First-principles data

Within PBEsol+DMFT, Cu2TeSe6 (P-31m) is found to have a largest paramagnetic-state d-shell local moment at long times of 0.019 Bohr magnetons, a largest instantaneous d-shell magnetic moment of 0.474 Bohr magnetons and a quasiparticle mass enhancement of 1.006. Within hybrid DFT (HSE06), InAlSe2 (I-42d) (at 2 GPa) is found to have a volumetric strain of -7.252 %. Within vdW-DF2, orthorhombic BaGa2Se4 (Cccm, No. 66) (+2.25% biaxial strain in the (010) plane, other dimensions held) is found to have a me* of 0.43 m_e. Within hybrid DFT (HSE06), monoclinic HfTi2CrC4 (C2/m, No. 12) is found to have a formation enthalpy of -0.61 eV per atom. orthorhombic Zn2Pb3S3Se2 (Imm2, No. 44) was studied in PET-OMat-S (machine-learned potential) (remark: without LO-TO splitting), where its maximum zone-center phonon frequency (no LO-TO splitting) equals 251 cm⁻¹. Within DFT (r2SCAN), rhombohedral BaGeS2O8 (R-3m, No. 166) is found to have a reciprocal of the direction-averaged inverse hole effective mass of 1.671 m_e. Within PET-MAD-S 1.6 (machine-learned potential), Cu2HgSnS4 (I-42m) is found to have a mean atomic volume of 21.3 Å³ per atom. Within DFT (r2SCAN), cubic Laves phase UAl2 (+0.8% uniaxial strain along [001]) (remark: doubtful) is found to have a strain energy per atom of 0.703 meV/atom and a uniaxial stress σ (positive in tension) of 1.394 GPa. Within DFT-PBEsol, tetragonal MgInSnSb (P4mm, No. 99) is found to have a mean atomic volume of 24.7 Å³ per atom. rhombohedral Mg4SnS3Te2 (R3m, No. 160) was studied in rev-vdW-DF2, where its mean atomic volume equals 22.3 Å³ per atom. tetragonal Na2HCl (P4/mmm, No. 123) was studied in DFT (LDA), where its onset of the high-absorption region (α ≥ 10/μm) equals 3.898 eV, its 589 nm reflectivity equals 8.619 %, its real part of the complex refractive index at 589 nm equals 1.831, its k at 589 nm equals 0.000, its real part of the complex refractive index at 193 nm equals 1.250 and its k at 193 nm equals 0.817. Mg5BeNiSe8 (Immm) was studied in evGW@r2SCAN, where its calculated smallest valence-to-conduction band gap at the same k-point equals 1.910 eV.